DFT results

Y-substituted polar orthorhombic ZrO$_{2}$ with Y on 6.25% of cation sites and 1.56% of the O sites vacant to compensate it, (001) thin film, in-plane biaxial strain -2%, one Zr$_{30}$Y$_{2}$O$_{63}$ quasirandom supercell, homogeneous ferroelectric switching along the polar/spacer layer-exchange path by DFT (LDA) (remark: the same calculation in r2SCAN+rVV10 missed its lab check; real films switch at far lower fields) => intrinsic coercive field from the maximum slope of the switching path, forward 10.8 MV/cm, intrinsic coercive field for backward switching, from the steepest slope of the energy path 8.8 MV/cm
polar orthorhombic (Pca21) ZrO2 with Ti on 6.25% of the cation sites, stress-free, one quasi-random Zr30Ti2O64 cell, uniform polarization reversal with oxygen crossing the cation planes, through Pbcm by DFT-PBEsol (remark: the same calculation in r2SCAN+rVV10 missed its lab check; real films switch at far lower fields) => intrinsic coercive field from the maximum slope of the switching path, forward 13.4 MV/cm, intrinsic coercive field for backward switching, from the steepest slope of the energy path 13.3 MV/cm
Ga-substituted polar orthorhombic Hf$_{0.5}$Zr$_{0.5}$O$_{2}$ with Ga on 6.25% of cation sites and 1.56% of the O sites vacant to compensate it, zero stress, single Hf$_{15}$Zr$_{15}$Ga$_{2}$O$_{63}$ SQS, homogeneous polarization switching via Pbcm, O ions crossing the cation planes by r2SCAN+rVV10 (remark: this method missed its lab check; real films switch at far lower fields) => intrinsic coercive field from the maximum slope of the switching path, forward 16.3 MV/cm, intrinsic coercive field for backward switching, from the steepest slope of the energy path 14.6 MV/cm
polar orthorhombic (Pca21) HfO2 with Dy on 12.5% of the cation sites and compensating vacancies on 3.12% of the O sites, stress-free, one quasi-random Hf28Dy4O62 cell, uniform polarization reversal through the tetragonal structure by DFT-r2SCAN (remark: the same calculation in r2SCAN+rVV10 missed its lab check; real films switch at far lower fields) => intrinsic coercive field from the maximum slope of the switching path, forward 10.3 MV/cm, intrinsic coercive field for backward switching, from the steepest slope of the energy path 2.9 MV/cm
polar orthorhombic (Pca21) ZrO2 with Bi on 12.5% of the cation sites and compensating vacancies on 3.12% of the O sites, stress-free, one quasi-random Zr28Bi4O62 cell, uniform polarization reversal with oxygen crossing the cation planes, through Pbcm by DFT (LDA) (remark: the same calculation in r2SCAN+rVV10 missed its lab check; real films switch at far lower fields) => intrinsic coercive field from the maximum slope of the switching path, forward 14.8 MV/cm, intrinsic coercive field for backward switching, from the steepest slope of the energy path 12.8 MV/cm
Cr-substituted polar orthorhombic ZrO$_{2}$ with Cr on 6.25% of cation sites and 1.56% of the O sites vacant to compensate it, zero stress, single Zr$_{30}$Cr$_{2}$O$_{63}$ SQS cell, homogeneous polarization switching with polar and spacer layers interchanged by DFT-r2SCAN (remark: the same calculation in r2SCAN+rVV10 missed its lab check; real films switch at far lower fields) => intrinsic coercive field from the maximum slope of the switching path, forward 8.4 MV/cm, intrinsic coercive field for backward switching, from the steepest slope of the energy path 5.1 MV/cm
gadolinium-doped wurtzite AlN (33.3% of cation sites), (0001)-oriented film at -2% epitaxial strain, biaxial, one Al$_{32}$Gd$_{16}$N$_{48}$ special quasirandom structure, uniform switching through the hexagonal layered (h-BN-type) phase by DFT (LDA) (remark: the same calculation in r2SCAN+rVV10 missed its lab check; real films switch at far lower fields) => intrinsic coercive field from the maximum slope of the switching path, forward 41.6 MV/cm, intrinsic coercive field for backward switching, from the steepest slope of the energy path 40.4 MV/cm
Fe-substituted polar orthorhombic ZrO$_{2}$ with Fe on 6.25% of cation sites and 1.56% of the O sites vacant to compensate it, zero stress, single Zr$_{30}$Fe$_{2}$O$_{63}$ SQS cell, homogeneous polarization switching with polar and spacer layers interchanged by DFT-r2SCAN (remark: the same calculation in r2SCAN+rVV10 missed its lab check; real films switch at far lower fields) => intrinsic coercive field from the maximum slope of the switching path, forward 6.5 MV/cm, intrinsic coercive field for backward switching, from the steepest slope of the energy path 5.7 MV/cm